First-principles data

(01-15)-oriented HfLi2I6 surface (space group R-3, no. 148) by r2SCAN+D4 -> surface energy 0.1 J/m²
zinc blende beryllium polonide by HSE06 -> least vertical distance from the holes' band to the next, near its edge, in HSE06 0.00 eV
Sr2La2O5 (space group Cc) by r2SCAN+U ΔSCF, scaled to measurement -> estimated energy of Ce³⁺'s lowest 4f-5d absorption 2.77 eV
Ta4Bi5NaO18 (space group Cm, no. 8) by r2SCAN+rVV10 -> formation energy -2.4 eV per atom
Cr8Sc7SrTe8O48 (space group P-1, no. 2) by r2SCAN+U -> shear modulus 88 GPa, Young's modulus 224 GPa
potassium trivanadate (KV3O8) (space group P2_1/m, no. 11) by r2SCAN -> volume 13 Å³ per atom
(010)-oriented NbTa2 surface (space group Fmmm, no. 69) by r2SCAN -> work function 4.7 eV
NbMnP (space group Pnma), (013) surface by r2SCAN -> surface energy 2.0 J/m²